DFT results

## C5H8O4Se3 [P1, triclinic]
r²SCAN+D3 results
calculated band gap: 2.31 eV

## LiMgBN2 [R3m, rhombohedral]
HSE06 results
calculated band gap: 3.84 eV

## Te3S9 [R3, rhombohedral]
r²SCAN+rVV10 results
calculated band gap: 1.62 eV

## SrCuCoF7 [C2/c]
HSE06 results
calculated band gap: 3.80 eV

## La2PdPtBi2 [R3m]
HSE06 results
calculated band gap: 0.21 eV

## LuOCl [Pmmn, orthorhombic]
GW (G0W0 from r²SCAN) results
calculated band gap: 7.30 eV

## CsHgCl3 [Pnma]
r²SCAN+rVV10 results
calculated band gap: 2.99 eV

## TeO2 [P-3, trigonal]
HSE06 results
calculated band gap: 1.48 eV
experiment: TeO2 (α, P41212): optical gap 3.75 eV